Calculated properties

When K6O9Se2 (space group P4_12_12, no. 92) is calculated with DFT-r2SCAN, the density-of-states mass of conduction electrons is 0.60 m₀, the 300 K effective density of conduction-band states NC is 1.2e+19 cm⁻³, the energy of the next conduction band above the lowest one is 0.24 eV, the valence-band density-of-states effective mass is 17 m₀, the effective density of states in the valence band at 300 K is 1.7e+21 cm⁻³ and the energy separation between the two highest valence bands is 0.00 eV.
We ran r2SCAN+rVV10 on CaI2N2Sr3 (space group Cm, no. 8) and found that its density-of-states mass of conduction electrons is 1.2 m₀, its 300 K effective density of conduction-band states NC is 3.5e+19 cm⁻³, its energy of the next conduction band above the lowest one is 0.28 eV, its effective mass of holes is 18 m₀, its valence-band density-of-states effective mass is 21 m₀ and its effective density of states in the valence band at 300 K is 2.4e+21 cm⁻³.
We ran DFT-r2SCAN on Pb3ZrTi2O9 (space group Cm) and found that its density-of-states mass of conduction electrons is 3.4 m₀, its 300 K effective density of conduction-band states NC is 1.5e+20 cm⁻³, its energy of the next conduction band above the lowest one is 0.51 eV, its effective mass of holes is 0.60 m₀, its valence-band density-of-states effective mass is 1.0 m₀ and its effective density of states in the valence band at 300 K is 2.7e+19 cm⁻³.
We ran r2SCAN+rVV10 on Br6CuU (space group C2, no. 5) and found that its density-of-states mass of conduction electrons is 5.4 m₀, its 300 K effective density of conduction-band states NC is 3.2e+20 cm⁻³, its splitting between the lowest CB and the next like-spin CB is 0.00 eV, its separation between the spin-up and spin-down conduction band minima is 0.49 eV, its effective mass of holes is 15 m₀ and its valence-band density-of-states effective mass is 7.1 m₀.
When alpha-zinc dichloride is calculated with r2SCAN+rVV10, the density-of-states mass of conduction electrons is 0.43 m₀, the 300 K effective density of conduction-band states NC is 7.1e+18 cm⁻³, the energy of the next conduction band above the lowest one is 2.02 eV, the effective mass of holes is 2.0 m₀, the valence-band density-of-states effective mass is 3.2 m₀ and the effective density of states in the valence band at 300 K is 1.4e+20 cm⁻³.
When Bi2O4Sr (space group R-3m, no. 166) is calculated with r2SCAN+rVV10, the density-of-states mass of conduction electrons is 5.1 m₀, the 300 K effective density of conduction-band states NC is 2.9e+20 cm⁻³, the energy of the next conduction band above the lowest one is 1.06 eV, the effective mass of holes is 1.8 m₀, the valence-band density-of-states effective mass is 6.5 m₀ and the effective density of states in the valence band at 300 K is 4.2e+20 cm⁻³.
We ran DFT-r2SCAN on CsLi3Cl4 (space group Cmcm) and found that its density-of-states mass of conduction electrons is 0.51 m₀, its 300 K effective density of conduction-band states NC is 9.2e+18 cm⁻³, its energy of the next conduction band above the lowest one is 0.11 eV, its effective mass of holes is 1.8 m₀, its valence-band density-of-states effective mass is 2.4 m₀ and its effective density of states in the valence band at 300 K is 9.3e+19 cm⁻³.
When O6RhSrTe (space group P312, no. 149) is calculated with DFT-r2SCAN, the density-of-states mass of conduction electrons is 8.4 m₀, the 300 K effective density of conduction-band states NC is 6.1e+20 cm⁻³, the splitting between the lowest CB and the next like-spin CB is 2.18 eV, the separation between the spin-up and spin-down conduction band minima is 1.98 eV, the effective mass of holes is 3.1 m₀ and the valence-band density-of-states effective mass is 1.9 m₀.
When C18H22CuN4O8 (space group P-1) is calculated with r2SCAN+rVV10, the density-of-states mass of conduction electrons is 9.0 m₀, the 300 K effective density of conduction-band states NC is 6.8e+20 cm⁻³, the splitting between the lowest CB and the next like-spin CB is 0.32 eV, the separation between the spin-up and spin-down conduction band minima is 0.34 eV, the effective mass of holes is 11 m₀ and the valence-band density-of-states effective mass is 6.5 m₀.
When As2BaO8Sr2 (space group R-3m, no. 166) is calculated with DFT-r2SCAN, the density-of-states mass of conduction electrons is 0.43 m₀, the 300 K effective density of conduction-band states NC is 7e+18 cm⁻³, the energy of the next conduction band above the lowest one is 1.10 eV, the effective mass of holes is 5.3 m₀, the valence-band density-of-states effective mass is 8.7 m₀ and the effective density of states in the valence band at 300 K is 6.4e+20 cm⁻³.
We ran DFT-r2SCAN on AlBiO3 (space group Pmc2_1, no. 26) and found that its density-of-states mass of conduction electrons is 0.57 m₀, its 300 K effective density of conduction-band states NC is 1.1e+19 cm⁻³, its energy of the next conduction band above the lowest one is 0.00 eV, its effective mass of holes is 0.80 m₀, its valence-band density-of-states effective mass is 0.78 m₀ and its effective density of states in the valence band at 300 K is 1.7e+19 cm⁻³.
When PRbS4Zn (space group P2_1/m, no. 11) is calculated with r2SCAN+rVV10, the density-of-states mass of conduction electrons is 2.2 m₀, the 300 K effective density of conduction-band states NC is 8.1e+19 cm⁻³, the energy of the next conduction band above the lowest one is 0.41 eV, the effective mass of holes is 1.5 m₀, the valence-band density-of-states effective mass is 1.8 m₀ and the effective density of states in the valence band at 300 K is 6.1e+19 cm⁻³.
When Br4Cu2Mg (space group I-42m, no. 121) is calculated with r2SCAN+rVV10, the density-of-states mass of conduction electrons is 0.28 m₀, the 300 K effective density of conduction-band states NC is 3.7e+18 cm⁻³, the energy of the next conduction band above the lowest one is 1.69 eV, the effective mass of holes is 2.8 m₀, the valence-band density-of-states effective mass is 4.6 m₀ and the effective density of states in the valence band at 300 K is 2.5e+20 cm⁻³.
We ran DFT-r2SCAN on AuHoO3 (space group P2_1/m, no. 11) and found that its density-of-states mass of conduction electrons is 1.9 m₀, its 300 K effective density of conduction-band states NC is 6.3e+19 cm⁻³, its energy of the next conduction band above the lowest one is 1.38 eV, its effective mass of holes is 1.6 m₀, its valence-band density-of-states effective mass is 2.1 m₀ and its effective density of states in the valence band at 300 K is 7.5e+19 cm⁻³.
When Ac2KS6U (space group R3, no. 146) is calculated with r2SCAN+rVV10, the density-of-states mass of conduction electrons is 8.7 m₀, the 300 K effective density of conduction-band states NC is 6.5e+20 cm⁻³, the splitting between the lowest CB and the next like-spin CB is 0.01 eV, the separation between the spin-up and spin-down conduction band minima is 0.46 eV, the valence-band density-of-states effective mass is 24 m₀ and the effective density of states in the valence band at 300 K is 3e+21 cm⁻³.
We ran DFT-r2SCAN on LiBa2PuO6 (space group Fm-3m) and found that its density-of-states mass of conduction electrons is 23 m₀, its 300 K effective density of conduction-band states NC is 2.8e+21 cm⁻³, its splitting between the lowest CB and the next like-spin CB is 0.00 eV, its effective mass of holes is 5.8 m₀, its valence-band density-of-states effective mass is 12 m₀ and its effective density of states in the valence band at 300 K is 1e+21 cm⁻³.
When CuF4Pb (space group I4/mcm, no. 140) is calculated with DFT-r2SCAN, the density-of-states mass of conduction electrons is 4.5 m₀, the 300 K effective density of conduction-band states NC is 2.4e+20 cm⁻³, the splitting between the lowest CB and the next like-spin CB is 0.01 eV, the effective mass of holes is 2.4 m₀, the valence-band density-of-states effective mass is 2.1 m₀ and the effective density of states in the valence band at 300 K is 7.8e+19 cm⁻³.
We ran DFT-r2SCAN on CsNbWO6 (space group Imma) and found that its density-of-states mass of conduction electrons is 1.0 m₀, its 300 K effective density of conduction-band states NC is 2.6e+19 cm⁻³, its energy of the next conduction band above the lowest one is 0.04 eV, its effective mass of holes is 2.3 m₀, its valence-band density-of-states effective mass is 5.5 m₀ and its effective density of states in the valence band at 300 K is 3.3e+20 cm⁻³.
When CaHf15O31 (space group P1) is calculated with DFT-r2SCAN, the density-of-states mass of conduction electrons is 3.4 m₀, the 300 K effective density of conduction-band states NC is 1.6e+20 cm⁻³, the energy of the next conduction band above the lowest one is 0.78 eV, the effective mass of holes is 3.6 m₀, the valence-band density-of-states effective mass is 3.8 m₀ and the effective density of states in the valence band at 300 K is 1.8e+20 cm⁻³.
We ran r2SCAN+rVV10 on GePdSe3 (space group C2/m, no. 12) and found that its density-of-states mass of conduction electrons is 0.69 m₀, its 300 K effective density of conduction-band states NC is 1.4e+19 cm⁻³, its energy of the next conduction band above the lowest one is 0.21 eV, its effective mass of holes is 0.99 m₀, its valence-band density-of-states effective mass is 1.2 m₀ and its effective density of states in the valence band at 300 K is 3.4e+19 cm⁻³.
We ran r2SCAN+rVV10 on Rb3GaBi2 (space group Ibam) and found that its density-of-states mass of conduction electrons is 0.079 m₀, its 300 K effective density of conduction-band states NC is 5.6e+17 cm⁻³, its energy of the next conduction band above the lowest one is 0.87 eV, its effective mass of holes is 1.3 m₀, its valence-band density-of-states effective mass is 3.7 m₀ and its effective density of states in the valence band at 300 K is 1.8e+20 cm⁻³.
We ran r2SCAN+rVV10 on C12Cl10S2 (space group C2/c, no. 15) and found that its density-of-states mass of conduction electrons is 1.9 m₀, its 300 K effective density of conduction-band states NC is 6.4e+19 cm⁻³, its energy of the next conduction band above the lowest one is 0.05 eV, its effective mass of holes is 4.0 m₀, its valence-band density-of-states effective mass is 5.8 m₀ and its effective density of states in the valence band at 300 K is 3.5e+20 cm⁻³.
When Ba2HS5U (space group Cmc2_1, no. 36) is calculated with r2SCAN+rVV10, the density-of-states mass of conduction electrons is 9.3 m₀, the 300 K effective density of conduction-band states NC is 7.2e+20 cm⁻³, the splitting between the lowest CB and the next like-spin CB is 0.00 eV, the valence-band density-of-states effective mass is 27 m₀, the effective density of states in the valence band at 300 K is 3.5e+21 cm⁻³ and the energy separation to the next valence band of the same spin is 0.00 eV.
When Rb4Mn3Cl10 (space group I4/mmm) is calculated with r2SCAN+U+rVV10, the density-of-states mass of conduction electrons is 2.3 m₀, the 300 K effective density of conduction-band states NC is 8.6e+19 cm⁻³, the splitting between the lowest CB and the next like-spin CB is 0.03 eV, the effective mass of holes is 5.8 m₀, the valence-band density-of-states effective mass is 4.8 m₀ and the effective density of states in the valence band at 300 K is 2.6e+20 cm⁻³.
When Cl6Li2Mo (space group R-3, no. 148) is calculated with r2SCAN+U+rVV10, the density-of-states mass of conduction electrons is 1.2 m₀, the 300 K effective density of conduction-band states NC is 3.3e+19 cm⁻³, the splitting between the lowest CB and the next like-spin CB is 2.80 eV, the separation between the spin-up and spin-down conduction band minima is 1.30 eV, the effective mass of holes is 2.8 m₀ and the valence-band density-of-states effective mass is 4.9 m₀.
We ran DFT-r2SCAN on F6GaKPb (space group P312, no. 149) and found that its density-of-states mass of conduction electrons is 1.2 m₀, its 300 K effective density of conduction-band states NC is 3.4e+19 cm⁻³, its energy of the next conduction band above the lowest one is 2.38 eV, its effective mass of holes is 7.3 m₀, its valence-band density-of-states effective mass is 11 m₀ and its effective density of states in the valence band at 300 K is 9.7e+20 cm⁻³.
We ran r2SCAN+rVV10 on Gd2Rb2STe3 (space group P3m1, no. 156) and found that its density-of-states mass of conduction electrons is 1.1 m₀, its 300 K effective density of conduction-band states NC is 2.8e+19 cm⁻³, its splitting between the lowest CB and the next like-spin CB is 0.00 eV, its effective mass of holes is 0.68 m₀, its valence-band density-of-states effective mass is 1.6 m₀ and its effective density of states in the valence band at 300 K is 5.1e+19 cm⁻³.
We ran r2SCAN+rVV10 on Cs2HgS2 (space group Pbam, no. 55) and found that its density-of-states mass of conduction electrons is 0.82 m₀, its 300 K effective density of conduction-band states NC is 1.9e+19 cm⁻³, its energy of the next conduction band above the lowest one is 0.00 eV, its effective mass of holes is 4.2 m₀, its valence-band density-of-states effective mass is 7.1 m₀ and its effective density of states in the valence band at 300 K is 4.8e+20 cm⁻³.
We ran r2SCAN+rVV10 on C2H3Cl3 (trichloroethane) (space group P2_1/c, no. 14) and found that its density-of-states mass of conduction electrons is 3.9 m₀, its 300 K effective density of conduction-band states NC is 1.9e+20 cm⁻³, its energy of the next conduction band above the lowest one is 0.00 eV, its effective mass of holes is 5.4 m₀, its valence-band density-of-states effective mass is 8.3 m₀ and its effective density of states in the valence band at 300 K is 6e+20 cm⁻³.
When CrF6FrZn (space group Imma, no. 74) is calculated with r2SCAN+U, the density-of-states mass of conduction electrons is 6.5 m₀, the 300 K effective density of conduction-band states NC is 4.1e+20 cm⁻³, the splitting between the lowest CB and the next like-spin CB is 0.55 eV, the effective mass of holes is 17 m₀, the valence-band density-of-states effective mass is 13 m₀ and the effective density of states in the valence band at 300 K is 1.2e+21 cm⁻³.
When Pb3O2(CO3) (space group Pnma) is calculated with r2SCAN+rVV10, the density-of-states mass of conduction electrons is 1.1 m₀, the 300 K effective density of conduction-band states NC is 2.9e+19 cm⁻³, the energy of the next conduction band above the lowest one is 0.00 eV, the effective mass of holes is 2.1 m₀, the valence-band density-of-states effective mass is 5.0 m₀ and the effective density of states in the valence band at 300 K is 2.8e+20 cm⁻³.
When PtS3Sr (space group Pnma, no. 62) is calculated with DFT-r2SCAN, the density-of-states mass of conduction electrons is 5.7 m₀, the 300 K effective density of conduction-band states NC is 3.4e+20 cm⁻³, the energy of the next conduction band above the lowest one is 0.00 eV, the effective mass of holes is 1.1 m₀, the valence-band density-of-states effective mass is 1.7 m₀ and the effective density of states in the valence band at 300 K is 5.5e+19 cm⁻³.